DFT results

At the PBEsol+SOC level, CdZr intermetallic [P4/nmm] shows a calculated band gap of 0.00 eV.
At the MS1 level, Hg2Se3TeZn2 [P-4m2] shows a calculated band gap of 0.00 eV.
According to HSE06, Na2LiNb3O6 [Cm] has a calculated band gap of 2.36 eV.
At the PBEsol level, Pt4Pb intermetallic [I4/m] shows a calculated band gap of 0.00 eV.